Simulation summary

We ran RPBE ΔSCF on r²SCAN+rVV10 geometries on a C atom (in C8H24N4Ta; bonded to 3 H and N; one of 8 alike) of the adsorbed product of the step Ta(NMe2)5 → Ta(NMe2)4* + NMe2* on clean Ru(0001) surface (surface coverage 0.99 nm⁻²) (remark: not checked against measurements; the product may have lower forms) and found that its C 1s binding energy plus the adsorbate-free surface's work function, minus the 1s binding energy of C bonded to 3 H and N in gas-phase Ta(NMe2)5 is -0.09 eV.